Simulation summary

| crystal | system | method | remark | result |
|---|---|---|---|---|
| Si(100)-(2×1), with one H on each dimer atom | reaction Si-H* + Si2Cl6 → Si-Si(SiCl3)Cl2* + HCl, 1.18 nm² cell | optB88-vdW//r2SCAN+rVV10 | r2SCAN+rVV10 missed its lab check on barriers | activation barrier (from the adsorbed state) 1.79 eV; transition-state energy (relative to the separated reactants) 1.14 eV |
| α-cristobalite SiO2(101) with 4.9 single silanols per nm² | etch step (*O)3Si(OH) + HCOOH(g) → (*O)2Si(OCHO)(OH) + *OH (HCOOH breaking the Si-O back bond), 1.63 nm² cell | rev-vdW-DF2//r2SCAN+rVV10 | r2SCAN+rVV10 missed its lab check on barriers | activation barrier (from the adsorbed state) 1.59 eV; transition-state energy (relative to the separated reactants) 0.80 eV; reverse barrier 0.04 eV; overall barrier (largest rise from any state to a later one) 1.59 eV |
| otherwise hydrogen-terminated Si(001) 2x1 surface | reaction SiH3CH3(g) → SiH3* + CH3* (dissociative adsorption) at neighbouring atoms of two dimers in one row (bare Ge and bare Ge), 2.36 nm² supercell | RPBE//r2SCAN+rVV10 | r2SCAN+rVV10 missed its lab check on barriers | activation barrier (from the adsorbed state) 1.26 eV; transition-state energy (relative to the separated reactants) 1.34 eV; reverse barrier 2.63 eV; overall barrier (largest rise from any state to a later one) 1.34 eV |
| β-Si3N4(0001) with 6.0 OH and 6.0 NH per nm² | etch step (*N)2(*NH)Si(OH) + HF(g) → (*N)(*NH)SiF(OH) + *NH (HF breaking the Si-N back bond (to *N)), 1.50 nm² cell | rev-vdW-DF2//r2SCAN+rVV10 | r2SCAN+rVV10 missed its lab check on barriers; the surface is metastable, as it has a lower form | activation barrier (from the adsorbed state) 1.17 eV; transition-state energy (relative to the separated reactants) 0.69 eV; reverse barrier 0.62 eV |
| amorphous HfO2 with 6.7 F per nm² | ligand transfer F* + SiBr4 → Br* + SiFBr3, which hands Br to a top Hf atom (originally bonded to 5 F and 1 O), 1.19 nm² cell | ωB97M-V//r2SCAN+rVV10 | r2SCAN+rVV10 missed its lab check on barriers; a higher saddle may lie on the way; one patch of a glass that a learned potential made; the barrier may be largely the molecule's release from another site; the surface is metastable, as it has a lower form | activation barrier (from the adsorbed state) 0.86 eV; transition-state energy (relative to the separated reactants) 0.03 eV; reverse barrier (from the adsorbed products) 0.99 eV; overall barrier (largest rise from any state to a later one, desorption included) 0.86 eV |